We ran ωB97X-D3(BJ) on the reactant adduct in the vapor-phase ligand-exchange step RhCl(PF3)2 + Al(CH3)3 → Rh(CH3)(PF3)2 + Al(CH3)2Cl (in the singlet electronic state) and found that its r(Al–Cl) for the bond made in the reaction is 3.46 Å and its Mayer bond order (MBO) of the Al–Cl bond created during the reaction is 0.00.

When gaseous AlCl3(NMe3) (name: trichloro(trimethylamine)aluminium) is calculated with ωB97X-D3(BJ), the Al–Cl distance (center to ligand) is 2.115 Å, the distance between the aluminum and nitrogen atoms is 1.994 Å, the Cl-Al-Cl bond angle is 115 deg and the bond angle ∠(Cl–Al–N) is 104 deg.

We ran ωB97X-D3(BJ) on the reactant adduct in the vapor-phase ligand-exchange step Ta(CH3)3Cl2 + AlH3 → TaH(CH3)3Cl + AlH2Cl (in the singlet electronic state) and found that its r(Al–Cl) for the bond made in the reaction is 3.38 Å and its Mayer bond order (MBO) of the Al–Cl bond created during the reaction is 0.00.

When gaseous AlCl3(NH3) (name: amminetrichloroaluminium) is calculated with ωB97X-D3(BJ), the Al–Cl distance (center to ligand) is 2.108 Å, the distance between the aluminum and nitrogen atoms is 1.997 Å, the Cl-Al-Cl bond angle is 116 deg and the bond angle ∠(Cl–Al–N) is 101 deg.

We ran ωB97X-D3(BJ) on the reactant adduct in the vapor-phase ligand-exchange step SiH2Cl2 + AlH3 → SiH3Cl + AlH2Cl (in the singlet electronic state) and found that its r(Al–Cl) for the bond made in the reaction is 2.49 Å and its Mayer bond order (MBO) of the Al–Cl bond created during the reaction is 0.36.

When the gas-phase ligand exchange Al(CH3CH(CH3)O)(CH3)2 + AlCl3 → Al(CH3)2Cl + Al(CH3CH(CH3)O)Cl2 is calculated with ωB97X-D3(BJ), the new Al–Cl bond length in the first product is 2.11 Å, the Mayer bond order of the new Al-Cl bond in the first product is 1.14, the Hirshfeld partial charge on the Al atom of the first product is 0.58 e, the Al–O internuclear separation for the new bond in the second-listed product is 1.67 Å, the Mayer bond order of the new Al-O bond in the second product is 1.27 and the q_Hirshfeld(Al) in product 2 is 0.59 e.

We ran PBE0-D3(BJ) on gaseous AlCl2Br and found that its R(Al-Cl), central atom-ligand is 2.070 Å, its R(Al-Br), central atom-ligand is 2.220 Å, its IAO charge on the central Al is 0.97 e and its QTAIM atomic charge q(Al) at the central atom is 2.37 e.

We ran ωB97X-D3(BJ) on an intermediate in the gas-phase ligand-exchange reaction MoO2Cl2 + AlH3 → MoH(O)2Cl + AlH2Cl (singlet, both breaking and forming bonds present) and found that its r(Al–Cl) for the bond made in the reaction is 2.24 Å and its Mayer bond order (MBO) of the Al–Cl bond created during the reaction is 0.68.